DFT results

Ba3CaO4 (Pm-3m) | DFT-HSE06 | calculated band gap 3.43 eV
orthorhombic Sc5BiSe4 (No. 71) | SevenNet-0 (machine-learned potential) | bulk modulus B 75 GPa
hexagonal ZrTa2 (No. 194), (10-10) surface, 14.4 Å film | HISS | DOS within ~0.2 eV of E_F 1.205 states/eV per atom
orthorhombic InGaS3 (No. 36), sheet, 2 layers | r2SCAN+D3(BJ) | VBM depth below vacuum 7.04 eV